compound & symmetry & case & functional & remark & result \\
\hline
SrSc2S4 & Pnma & - & r2SCAN+rVV10 & - & formation energy -2.34 eV/atom \\
PaNbO5 & Pnma & - & revTPSS & - & density 6.70 g/cm³ \\
CsRbMgCd2Te4 & Pbam & (001) surface & r2SCAN+rVV10 & - & ionization energy 3.38 eV \\
mercury rhenium oxide (Hg₂ReO₅) & P-1, no. 2 & - & DFT-r2SCAN & - & shear modulus 7 GPa; Young's modulus 19 GPa \\
Ta6InSb & Pm-3 & (201) surface & DFT-PBEsol & - & surface energy 2.25 J/m2 \\
GeNbCl₈ & Cmmm, no. 65 & - & r2SCAN+rVV10 & - & density 2.83 g/cm³; energy above competing phases 15 meV/atom; cohesive energy 3.48 eV/atom \\
thallium niobium selenide (TlNbSe₃) & Cmc2₁, no. 36 & - & Boltzmann equation in r2SCAN+rVV10 & - & share of the lattice thermal conductivity that is tunnelling between modes at 300 K by the Boltzmann equation in r2SCAN 14.00 %; ratio of the best direction's lattice thermal conductivity to the worst's at 300 K by the Boltzmann equation in r2SCAN 6.28; lattice thermal conductivity in its worst direction at 300 K by the Boltzmann equation in r2SCAN 0.39 W/(m K); mean width of the phonons, as a share of their frequency, at 300 K by the Boltzmann equation in r2SCAN 5.70 %; mean lattice thermal conductivity at 300 K by the Boltzmann equation in r2SCAN 1.16 W/(m K) \\
SnNa₄P₆O₁₈ & P1, no. 1 & - & DFT-HSE06 & - & calculated least direct gap 5.67 eV \\
BeB₂O₄ & Pc, no. 7 & - & DFT-r2SCAN & - & bulk modulus 210 GPa \\
CaCeCu2O4 & C2/m & temperature: 300, grain: 50 & DFT-HSE06 & - & lattice thermal conductivity in its best direction at 300 K by the Boltzmann equation in HSE06 18.33 W/(m K); mean lattice thermal conductivity with one isotope of each element at 300 K by the Boltzmann equation in HSE06 12.65 W/(m K); share of the heat-carrying phonons' scattering that is by four-phonon collisions at 300 K by the Boltzmann equation in HSE06 7.1 %; free path beyond which half of the heat is carried at 300 K by the Boltzmann equation in HSE06 94.8 nm; lattice thermal conductivity along a at 300 K by the Boltzmann equation in HSE06 18.09 W/(m K); lattice thermal conductivity along b at 300 K by the Boltzmann equation in HSE06 10.76 W/(m K) \\
scandium zirconium nitride (Sc₂₀Zr₇N₂₆) & R-3m, no. 166 & - & DFT-r2SCAN & - & density 5.06 g/cm³; energy above competing phases 7 meV/atom; cohesive energy 6.74 eV/atom; states at Fermi level 0.17 per eV per atom \\
barium strontium aluminum germanide (BaSr₂Al₂Ge₂) & Immm, no. 71 & - & DFT-r2SCAN & - & phonon-limited resistivity at 300 K 71.6 μΩ cm \\
KSbSe₂ & Cc, no. 9 & - & r2SCAN+rVV10 & - & formation energy -0.78 eV/atom \\
TiMg₃O₃N & P4/mmm, no. 123 & - & DFT-r2SCAN & - & shear modulus 152 GPa; Young's modulus 360 GPa \\
CoBO3 & Ama2 & - & DFT-HSE06 & - & calculated band gap 2.72 eV \\
Ba2Ta3Nb12O32 & R3 & - & DFT-r2SCAN & the magnetic order is undecided & largest atomic moment 0.06 μB; magnetisation 0.01 T; size of the spin polarisation at Fermi level 40 %; lead of parallel spins over the best other order 1.2 meV per magnetic atom \\